First-principles data

HSE06-D3(BJ)//r²SCAN+rVV10 gives the reaction O-H* + AlMe2(OiPr) → O-AlMe2* + iPrOH (AlMe2(OiPr) = isopropoxodimethylaluminium) at a full inhibitor layer of aniline (bound by aniline + OH* → C6H6N* + H2O; 4.5 per nm²) on amorphous Al2O3 with 7.2 OH per nm² (1.11 nm² cell) (remark: not checked against measurements; a higher saddle may lie on the way; one patch of a glass that a learned potential made; the slab has a lower form) a transition-state energy relative to the separated reactants of 2.27 eV, a reaction barrier from the adsorbed state of 2.82 eV and a TS energy on the inhibited surface relative to that on the uninhibited surface, each at its best site of 4.68 eV.
optB88-vdW//r²SCAN+rVV10 gives the reaction Mo(PhEt)2 → C16H19Mo* + H* (by C-H scission; Mo(PhEt)2 = bis(ethylbenzene)molybdenum) at a full inhibitor layer of pyridine (bound by pyridine → C5H4N* + ½ H2; 4.6 per nm²) on bare Mo(110) (1.54 nm² cell) (remark: not checked against measurements; a structure isn't fully relaxed) a transition-state energy relative to the separated reactants of 1.14 eV, a TS energy on the inhibited surface relative to that on the uninhibited surface, each at its best site of 4.00 eV and a ΔE_rxn (separated reactants → adsorbed products) of 0.56 eV.
r²SCAN+rVV10 gives the reaction Ru(chd)(CO)3 → C9H7O3Ru* + H* (by C-H scission; Ru(chd)(CO)3 = tricarbonyl(1,3-cyclohexadiene)ruthenium) at a full inhibitor layer of butylphosphonic acid (bound by BuPO3H2 → PC4H10O3* + ½ H2; 5.7 per nm²) on pristine Ru(0001) (1.57 nm² supercell) (remark: not checked against measurements; a surface atom is drawn up, over an unknown barrier; from a constrained structure, not a true saddle; the reference layer relaxed to a lower form) a transition-state energy relative to the separated reactants of 6.63 eV, a reaction barrier from the adsorbed state of 7.11 eV and a TS energy on the inhibited surface relative to that on the uninhibited surface, each at its best site of 9.61 eV.
ωB97M-V//r²SCAN+rVV10 with a CCSD(T) cluster correction gives the reaction OH* + BuPO3H2 → O2P(OH)Bu* + H2O (BuPO3H2 = butylphosphonic acid) on methylated a-SiO2 (SiOCH model) with 2.8 Si-CH3 and 1.4 OH per nm² (1.45 nm² supercell) (remark: r2SCAN+rVV10 missed its lab check on barriers; one patch of a glass that a learned potential made; the slab may have a lower form) a transition-state energy relative to the separated reactants of -0.44 eV.
ωB97M-V//r²SCAN+rVV10 gives the reaction O-[C3H9Si]* + MoO2Cl2 → O-MoOCl2(O[C3H9Si])* at a full inhibitor layer of (dimethylamino)trimethylsilane (bound by SiMe3(NMe2) + H* → SiC3H9* + C2H7N; 2.7 per nm²) on OH-terminated a-MoO3 (4.1 OH/nm²) as a model for molybdenum native oxide (1.46 nm² supercell) (remark: not checked against measurements; from a constrained structure, not a true saddle; one patch of a glass that a learned potential made) a transition-state energy relative to the separated reactants of 0.52 eV and a reaction barrier from the adsorbed state of 0.98 eV.
r²SCAN+rVV10 gives the reaction [C4H9S]* + HfCp2Me2 → Me* + [C4H9S]Hf(C5H5)2Me (HfCp2Me2 = bis(cyclopentadienyl)dimethylhafnium) at a full inhibitor layer of butanethiol (bound by BuSH + OH* → C4H9S* + H2O; 3.3 per nm²), less one molecule per cell, on amorphous HfO2 with 6.7 OH per nm² (1.19 nm² cell) (remark: not checked against measurements; an unconfirmed saddle; one patch of a glass that a learned potential made) a transition-state energy relative to the separated reactants of 0.37 eV and a reaction barrier from the adsorbed state of 1.18 eV.
ωB97M-V//r²SCAN+rVV10 gives the reaction Ru(dmbd)(CO)3 → RuC9H10O3(NH2)* (in which the surface's Si-N bond parts, with what it took from the surface in brackets; Ru(dmbd)(CO)3 = tricarbonyl(2,3-dimethylbutadiene)ruthenium) at a full inhibitor layer of butanal (bound by butanal → C4H8O*; 0.9 per nm²) on amorphous Si3N4 with surface densities of 4.3 NH2 and 4.3 NH per nm² (1.16 nm² supercell) (remark: not checked against measurements; its edge-sharing tetrahedra may be unusually reactive; one patch of a glass that a learned potential made; the slab has a lower form) a transition-state energy relative to the separated reactants of 0.82 eV, a reaction barrier from the adsorbed state of 1.68 eV, a TS energy on the inhibited surface relative to that on the uninhibited surface, each at its best site of -0.25 eV and a ΔE_rxn (separated reactants → adsorbed products) of 0.30 eV.
r²SCAN+rVV10 gives the reaction Mo(NtBu)2(NMe2)2 → Mo(NtBu)(NMe2)2* + NtBu* (Mo(NtBu)2(NMe2)2 = bis(tert-butylimido)bis(dimethylamido)molybdenum) at a full inhibitor layer of acetic acid (bound by AcOH → C2H3O2* + ½ H2; 7.4 per nm²), less one molecule per cell, on pristine W(110) (1.48 nm² supercell) (remark: not checked against measurements; a surface atom is drawn up, over an unknown barrier; from a constrained structure, not a true saddle; the inhibitors move aside, over an unknown barrier) a transition-state energy relative to the separated reactants of 8.14 eV, a reaction barrier from the adsorbed state of 8.75 eV and a TS energy on the inhibited surface relative to that on the uninhibited surface, each at its best site of 13.32 eV.
r²SCAN on r²SCAN+rVV10 geometries predicts that the reaction Ga-O + H2O → Ga-OH + H-O of one molecule with one Ga-O bond in amorphous phase of Ga2O3 (single typical site: bond length 1.82 Å, Ga under attack with 4 O neighbors, departing O with 3 Ga neighbors and angles to the bond of 119° and 133°) (remark: barely checked against measurements; a learned potential made the glass; other bonds change too; probably about 0.2 eV too low, to judge by coupled cluster on molecules; the search is unsure in glasses with a metal; the attacked bond doesn't fully break) has a reaction barrier measured from the free molecule and the empty glass of 1.36 eV and an E_a (from the molecule's lowest state next to the bond) of 1.94 eV.
optB88-vdW//r²SCAN+rVV10 gives the reaction Ru(EtCp)(dmpd) → Ru(EtCp)* + dmpd* (Ru(EtCp)(dmpd) = (2,4-dimethylpentadienyl)(ethylcyclopentadienyl)ruthenium) at a full inhibitor layer of trimethoxy(propyl)silane (bound by Si(nPr)(OMe)3 → SiC5H13O2* + CH3O*; 1.7 per nm²) on TiN(100) (clean surface) (1.78 nm² supercell) (remark: not checked against measurements; a structure isn't fully relaxed; from a constrained structure, not a true saddle) a transition-state energy relative to the separated reactants of 4.30 eV and a TS energy on the inhibited surface relative to that on the uninhibited surface, each at its best site of 4.31 eV.
optB88-vdW//r²SCAN+rVV10 predicts that the reaction O-[C5H13O2Si]* + MoO2Cl2 → O-MoO2Cl* + [C5H13O2Si]Cl* at a full inhibitor layer of trimethoxy(propyl)silane (bound by Si(nPr)(OMe)3 + H* → SiC5H13O2* + CH4O; 2.3 per nm²), less one molecule per cell, on hydroxylated monoclinic ZrO2 (-111) surface with a bridging OH density of 4.5 nm⁻² (1.33 nm² supercell) (remark: not checked against measurements) has a transition-state energy relative to the separated reactants of -0.29 eV, a reaction barrier from the adsorbed state of 2.04 eV and a ΔE_rxn (separated reactants → adsorbed products) of -1.36 eV.